With r²SCANh, we obtain for Na2IrN (Cmcm) a formation energy per atom of -0.2 eV atom⁻¹.
With r²SCAN, we obtain for PaPt3 (Pm-3m) a formation energy per atom of -0.9 eV atom⁻¹.
Calculations on GeSi3C4 (P63mc) with r²SCAN+rVV10 yield a formation energy per atom of -0.2 eV atom⁻¹.
With GGA-PBEsol, we obtain for Ra4Nb6O13 (I4/mmm) a formation energy per atom of -2.7 eV atom⁻¹.
With HSE06, we obtain for MnGaO3 (Ibca) a formation energy per atom of -1.9 eV atom⁻¹.
With r²SCAN, we obtain for rubidium tetraiodozincate (P21/m) a formation energy per atom of -1.3 eV atom⁻¹.
With r²SCAN+U, we obtain for CsNiO2 (I-42d) a formation energy per atom of -1.2 eV atom⁻¹.
With r²SCAN, we obtain for MnSn (P6/mmm) a formation energy per atom of 0.0 eV atom⁻¹.
With HSE06, we obtain for Zn3B4O9 (Cmm2) a formation energy per atom of -2.1 eV atom⁻¹.
Calculations on Pt2MoP7F24 (R3m) with r²SCAN+rVV10 yield a formation energy per atom of -2.4 eV atom⁻¹.
With r²SCAN, we obtain for Sr2Ag7Se6 (P-31m) a formation energy per atom of -0.7 eV atom⁻¹.
Calculations on Cs2MgS3 (P-1) (no spin) with r²SCAN+rVV10 yield a formation energy per atom of -1.3 eV atom⁻¹.
With r²SCAN+rVV10, we obtain for silver dithionate (P321) a formation energy per atom of -1.0 eV atom⁻¹.
Calculations on EuLu6ZrMo12O48 (P1) with PBE0 yield a formation energy per atom of -2.5 eV atom⁻¹.
Calculations on copper metasilicate (P-62m) with r²SCAN+U+rVV10 yield a formation energy per atom of -2.1 eV atom⁻¹.
Calculations on LiGeS (R-3m) with r²SCAN yield a formation energy per atom of -0.9 eV atom⁻¹.